DFT results

| Formula | Space group | Method | Result |
|---|---|---|---|
| Cu2H | P-3m1, No. 164 | vdW-DF3-opt2 | energy of formation 0.12 eV per atom |
| Sb3AsO6 | P-1 | r²SCAN+rVV10 | density 5.37 g/cm³; cohesive energy 4.25 eV/atom |
| Na2PdH4 | I4/mmm | r²SCAN+rVV10 | change of the mean refractive index with pressure 20.80 10⁻³ per GPa; largest stress-optic coefficient 18.8 per TPa; largest acousto-optic figure of merit for longitudinal sound 12.18 10⁻¹⁵ s³/kg; largest Brillouin figure n⁷p²/ρv 280.5 10⁻⁹ m² s/kg |
| Li2SiCl6 | P-31m, No. 162 | r²SCAN+rVV10 | net moment 0.00 μB per atom |
| CaPbBr4 | P2_1/c, No. 14 | rev-vdW-DF2 | density 4.56 g/cm³; energy above competing phases 25 meV/atom |
| CsAg | Fm-3m, No. 225 | r2SCAN | computed band gap 1.24 eV |
| HgInSbTe | Pmm2, No. 25 | PBEsol | mean linear thermal expansion at 300 K in the full quasi-harmonic approximation by PBEsol 6.8 10⁻⁶/K; share of the other modes' expansion at 300 K that stiffening modes cancel, by PBEsol 38 % |
| Li2HfN2 | P-3m1, No. 164 | optB86b-vdW | density 7.39 g/cm³; energy above competing phases -165 meV/atom |
| CaCuScS3 | Cmcm, No. 63 | r2SCAN | net moment 0.00 μB per atom |
| PbTeS3 | P2_12_12_1, No. 19 | r2SCAN | energy of formation -0.23 eV per atom |
| MgZn2O3 | Cmc21 | HSE06 | net moment 0.00 μB per atom |
| SrNi2B2N | I4/mmm, No. 139 | r2SCAN | plasma energy in r2SCAN 4.48 eV; resistivity at 300 K of a square wire 8 nm wide in r2SCAN 48.6 μΩ cm; phonon-limited resistivity at 77 K by Ziman's formula in r2SCAN 3.44 μΩ cm; rise of the phonon-limited resistivity with temperature at 300 K 0.44 % per K; Drude lifetime of the electrons at 300 K in r2SCAN 6.7 fs; ratio of the highest to the lowest resistivity by direction in r2SCAN 1.22 |